At the r2SCAN+rVV10 level, HfO2 in Pca21 (remark: doubtful: it includes the strain energy of another functional's geometry) shows a relative energy (fluorite-type polymorph taken as zero) of -57.08 meV per atom.
At the GGA-PBEsol level, anatase-type zirconia in I4₁/amd shows a relative energy (fluorite-type polymorph taken as zero) of 3.46 meV per atom.